DFT results

HSE06 at r2SCAN's lattice gives nitrogen on the silicon site (N_Si) in β-Si₃N₄ (Cs-symmetric defect, net charge +1) a mean distance from N to 4 N neighbours (for the defect's N) of 1.514 Å.